Computed values

Calculations on AuNiCaSi₂ (space group I-4m2, tetragonal) with r²SCAN yield a Vzz at the Ca nucleus of -0.11 ×10²¹ V/m², a calcium electric field gradient (EFG) asymmetry parameter of 0.00, a Ca NQCC (absolute value) of 0.104 MHz, a frequency of the uppermost Ca NQR line of 0.022 MHz, a Vzz at the Ni nucleus of 0.17 ×10²¹ V/m² and a nickel electric field gradient (EFG) asymmetry parameter of 0.00.
With r²SCAN, we obtain for Cu₄Mg₃Y₂ (space group C2/m, monoclinic) a Vzz at the Y nucleus of 2.53 ×10²¹ V/m² and an yttrium electric field gradient (EFG) asymmetry parameter of 0.92.
Calculations on SnInCoLa₂ (space group P4/mmm, tetragonal) with r²SCAN yield a Vzz at the La nucleus of 16.2 ×10²¹ V/m², a lanthanum electric field gradient (EFG) asymmetry parameter of 0.59, a La NQCC (absolute value) of 80.7 MHz, a frequency of the uppermost La NQR line of 16.7 MHz, a Vzz at the Co nucleus of -15.7 ×10²¹ V/m² and a cobalt electric field gradient (EFG) asymmetry parameter of 0.00.
Calculations on Cr₂TlRb₃O₈ (space group P-3m1, trigonal) with r²SCAN yield a Vzz at the Tl nucleus of -7.51 ×10²¹ V/m², a thallium electric field gradient (EFG) asymmetry parameter of 0.00, a Vzz at the Cr nucleus of -1.15 ×10²¹ V/m², a chromium electric field gradient (EFG) asymmetry parameter of 0.00, a Cr NQCC (absolute value) of 4.16 MHz and a frequency of the uppermost Cr NQR line of 2.08 MHz.
With r²SCAN, we obtain for BiCuO3 (space group Pnma) a Vzz at the Bi nucleus of -30.8 ×10²¹ V/m², a bismuth electric field gradient (EFG) asymmetry parameter of 0.05, a Bi NQCC (absolute value) of 314 MHz, a frequency of the uppermost Bi NQR line of 52.3 MHz, a Vzz at the Cu nucleus of -9.52 ×10²¹ V/m² and a copper electric field gradient (EFG) asymmetry parameter of 0.56.
Calculations on Ni₃MnY₂As₄ (space group P-4m2, tetragonal) with r²SCAN yield a Vzz at the Y nucleus of 0.35 ×10²¹ V/m², an yttrium electric field gradient (EFG) asymmetry parameter of 0.82, a Vzz at the Mn nucleus of -0.16 ×10²¹ V/m², a manganese electric field gradient (EFG) asymmetry parameter of 0.00, a Mn NQCC (absolute value) of 1.28 MHz and a frequency of the uppermost Mn NQR line of 0.384 MHz.
Calculations on AcLiSbH (space group P3m1, trigonal) with r²SCAN yield a Vzz at the Li nucleus of 0.044 ×10²¹ V/m², a lithium electric field gradient (EFG) asymmetry parameter of 0.00, a Li NQCC (absolute value) of 0.042 MHz, a frequency of the uppermost Li NQR line of 0.021 MHz, a Vzz at the Ac nucleus of 7.38 ×10²¹ V/m² and an actinium electric field gradient (EFG) asymmetry parameter of 0.00.
Calculations on Rh₃Sc₃GeAs₂ (space group P-62m, hexagonal) with r²SCAN yield a Vzz at the Sc nucleus of -1.09 ×10²¹ V/m², a scandium electric field gradient (EFG) asymmetry parameter of 0.12, a Sc NQCC (absolute value) of 5.80 MHz, a frequency of the uppermost Sc NQR line of 1.24 MHz, a Vzz at the Rh nucleus of 0.91 ×10²¹ V/m² and a rhodium electric field gradient (EFG) asymmetry parameter of 0.26.
Calculations on Na₂Rb₃I₃Cl₂ (space group I4/mmm, tetragonal) with r2SCAN+rVV10 yield a Vzz at the Na nucleus of 1.45 ×10²¹ V/m², a sodium electric field gradient (EFG) asymmetry parameter of 0.00, a Na NQCC (absolute value) of 3.64 MHz, a frequency of the uppermost Na NQR line of 1.82 MHz, a Vzz at the Cl nucleus of -2.34 ×10²¹ V/m² and a chlorine electric field gradient (EFG) asymmetry parameter of 0.00.
With r²SCAN, we obtain for AuRhTa₂ (space group P4mm, tetragonal) a Vzz at the Rh nucleus of -11.0 ×10²¹ V/m² and a rhodium electric field gradient (EFG) asymmetry parameter of 0.00.
With r²SCAN, we obtain for K₆O₉S₂ (space group Fm-3m, cubic) a Vzz at the K nucleus of -0.92 ×10²¹ V/m², a potassium electric field gradient (EFG) asymmetry parameter of 0.00, a K NQCC (absolute value) of 1.34 MHz, a frequency of the uppermost K NQR line of 0.668 MHz and a Vzz at the S nucleus of 0.00 ×10²¹ V/m².
Calculations on FeAgKCl₅ (space group C2/c, monoclinic) with r2SCAN+U+rVV10 yield a Vzz at the K nucleus of 1.28 ×10²¹ V/m², a potassium electric field gradient (EFG) asymmetry parameter of 0.99, a K NQCC (absolute value) of 1.87 MHz, a frequency of the uppermost K NQR line of 1.08 MHz, a Vzz at the Ag nucleus of -14.5 ×10²¹ V/m² and a silver electric field gradient (EFG) asymmetry parameter of 0.03.
With r2SCAN+rVV10, we obtain for C6H6ClNO2 (space group P21/m) a Vzz at the N nucleus of 1.89 ×10²¹ V/m², a nitrogen electric field gradient (EFG) asymmetry parameter of 0.06, a N NQCC (absolute value) of 0.934 MHz, a frequency of the uppermost N NQR line of 0.714 MHz, a Vzz at the Cl nucleus of 4.50 ×10²¹ V/m² and a chlorine electric field gradient (EFG) asymmetry parameter of 0.74.
Calculations on Ni₂Y₅Ge (space group I4/mcm, tetragonal) with r²SCAN yield a Vzz at the Ni nucleus of -4.05 ×10²¹ V/m², a nickel electric field gradient (EFG) asymmetry parameter of 0.58, a Ni NQCC (absolute value) of 15.9 MHz, a frequency of the uppermost Ni NQR line of 8.36 MHz, a Vzz at the Ge nucleus of -1.53 ×10²¹ V/m² and a germanium electric field gradient (EFG) asymmetry parameter of 0.00.
Calculations on AgSn4Te5 (space group I4/mmm) with r2SCAN+rVV10 yield a Vzz at the Ag nucleus of 1.13 ×10²¹ V/m² and a silver electric field gradient (EFG) asymmetry parameter of 0.00.
Calculations on In₃PtPdSc₃ (space group P-6, hexagonal) with r²SCAN yield a Vzz at the Sc nucleus of 3.32 ×10²¹ V/m², a scandium electric field gradient (EFG) asymmetry parameter of 0.29, a Sc NQCC (absolute value) of 17.6 MHz, a frequency of the uppermost Sc NQR line of 3.75 MHz, a Vzz at the Pd nucleus of 10.4 ×10²¹ V/m² and a palladium electric field gradient (EFG) asymmetry parameter of 0.00.
Calculations on Al₂GaPtLa (space group I4mm, tetragonal) with r²SCAN yield a Vzz at the La nucleus of 8.11 ×10²¹ V/m², a lanthanum electric field gradient (EFG) asymmetry parameter of 0.00, a La NQCC (absolute value) of 40.4 MHz, a frequency of the uppermost La NQR line of 8.65 MHz, a Vzz at the Ga nucleus of -0.76 ×10²¹ V/m² and a gallium electric field gradient (EFG) asymmetry parameter of 0.00.
Calculations on W₂NdRbO₈ (space group C2/c, monoclinic) with r²SCAN yield a Vzz at the Rb nucleus of 2.11 ×10²¹ V/m², a rubidium electric field gradient (EFG) asymmetry parameter of 0.56, a Rb NQCC (absolute value) of 6.82 MHz, a frequency of the uppermost Rb NQR line of 3.59 MHz, a Vzz at the W nucleus of 32.3 ×10²¹ V/m² and a tungsten electric field gradient (EFG) asymmetry parameter of 0.72.
Calculations on TiMnRb₂S₄ (space group Fddd, orthorhombic) with r2SCAN+rVV10 yield a Vzz at the Rb nucleus of 3.26 ×10²¹ V/m², a rubidium electric field gradient (EFG) asymmetry parameter of 0.44, a Rb NQCC (absolute value) of 10.5 MHz, a frequency of the uppermost Rb NQR line of 5.42 MHz, a Vzz at the Mn nucleus of -3.91 ×10²¹ V/m² and a manganese electric field gradient (EFG) asymmetry parameter of 0.35.
Calculations on CdCl₂·2H₂O (space group C2/m, monoclinic) with r2SCAN+rVV10 yield a Vzz at the Cd nucleus of -2.62 ×10²¹ V/m², a cadmium electric field gradient (EFG) asymmetry parameter of 0.50, a Vzz at the O nucleus of -16.2 ×10²¹ V/m², an oxygen electric field gradient (EFG) asymmetry parameter of 0.60, an O NQCC (absolute value) of 10.0 MHz and a frequency of the uppermost O NQR line of 2.83 MHz.
Calculations on CdBaPoO (space group P6₃mc, hexagonal) with r2SCAN+rVV10 yield a Vzz at the Ba nucleus of 15.7 ×10²¹ V/m², a barium electric field gradient (EFG) asymmetry parameter of 0.00, a Ba NQCC (absolute value) of 89.5 MHz, a frequency of the uppermost Ba NQR line of 44.8 MHz, a Vzz at the Cd nucleus of -11.1 ×10²¹ V/m² and a cadmium electric field gradient (EFG) asymmetry parameter of 0.00.
With r²SCAN, we obtain for K5HF4 (space group C2/m) a Vzz at the H nucleus of -0.013 ×10²¹ V/m², a hydrogen electric field gradient (EFG) asymmetry parameter of 0.39, a H NQCC (absolute value) of 0.0009 MHz and a frequency of the uppermost H NQR line of 0.0008 MHz.
With r²SCAN, we obtain for PdHgCsF₅ (space group Imma, orthorhombic) a Vzz at the Cs nucleus of -5.65 ×10²¹ V/m², a cesium electric field gradient (EFG) asymmetry parameter of 0.18, a Cs NQCC (absolute value) of 0.469 MHz and a frequency of the uppermost Cs NQR line of 0.100 MHz.
With r²SCAN, we obtain for Au₂AgMg₃YGd₂ (space group Amm2, orthorhombic) a Vzz at the Gd nucleus of 6.84 ×10²¹ V/m², a gadolinium electric field gradient (EFG) asymmetry parameter of 0.32, a Gd NQCC (absolute value) of 210 MHz, a frequency of the uppermost Gd NQR line of 107 MHz, a Vzz at the Y nucleus of 3.24 ×10²¹ V/m² and an yttrium electric field gradient (EFG) asymmetry parameter of 0.08.
With r²SCAN, we obtain for Cu₂Ir₂La₃Si₄ (space group Immm, orthorhombic) a Vzz at the Cu nucleus of 7.06 ×10²¹ V/m², a copper electric field gradient (EFG) asymmetry parameter of 0.28, a Cu NQCC (absolute value) of 37.6 MHz and a frequency of the uppermost Cu NQR line of 19.0 MHz.
Calculations on CuLaS₂ (space group Pnma, orthorhombic) with r²SCAN yield a Vzz at the La nucleus of 3.06 ×10²¹ V/m², a lanthanum electric field gradient (EFG) asymmetry parameter of 0.32, a La NQCC (absolute value) of 15.2 MHz, a frequency of the uppermost La NQR line of 3.23 MHz, a Vzz at the Cu nucleus of -2.89 ×10²¹ V/m² and a copper electric field gradient (EFG) asymmetry parameter of 0.00.
With r2SCAN+rVV10, we obtain for Sr₆N₂Po₃ (space group I4/mmm, tetragonal) a Vzz at the N nucleus of -0.22 ×10²¹ V/m², a nitrogen electric field gradient (EFG) asymmetry parameter of 0.00, a N NQCC (absolute value) of 0.110 MHz and a frequency of the uppermost N NQR line of 0.082 MHz.
With r2SCAN+rVV10, we obtain for HgRaBr₄ (space group I4₁/amd, tetragonal) a Vzz at the Ra nucleus of -3.26 ×10²¹ V/m², a radium electric field gradient (EFG) asymmetry parameter of 0.00, a Vzz at the Br nucleus of 28.6 ×10²¹ V/m², a bromine electric field gradient (EFG) asymmetry parameter of 0.29, a Br NQCC (absolute value) of 213 MHz and a frequency of the uppermost Br NQR line of 108 MHz.
Calculations on Al₇Cu₂Y₃ (space group R-3m, rhombohedral) with r²SCAN yield a Vzz at the Cu nucleus of -0.59 ×10²¹ V/m², a copper electric field gradient (EFG) asymmetry parameter of 0.00, a Cu NQCC (absolute value) of 3.16 MHz and a frequency of the uppermost Cu NQR line of 1.58 MHz.
With r²SCAN, we obtain for Li4ScNp3S8 (space group R-3m) a Vzz at the Sc nucleus of -0.01 ×10²¹ V/m².
With r2SCAN+rVV10, we obtain for Sb₂Po₂S (space group R-3m, rhombohedral) a Vzz at the Sb nucleus of -1.38 ×10²¹ V/m², an antimony electric field gradient (EFG) asymmetry parameter of 0.00, a Sb NQCC (absolute value) of 18.2 MHz, a frequency of the uppermost Sb NQR line of 5.45 MHz, a Vzz at the Po nucleus of 7.33 ×10²¹ V/m² and a polonium electric field gradient (EFG) asymmetry parameter of 0.00.
With r2SCAN+rVV10, we obtain for PtRb₂S₂ (space group Immm, orthorhombic) a Vzz at the Rb nucleus of 4.04 ×10²¹ V/m², a rubidium electric field gradient (EFG) asymmetry parameter of 0.75, a Rb NQCC (absolute value) of 13.0 MHz, a frequency of the uppermost Rb NQR line of 7.10 MHz, a Vzz at the S nucleus of -10.7 ×10²¹ V/m² and a sulfur electric field gradient (EFG) asymmetry parameter of 0.61.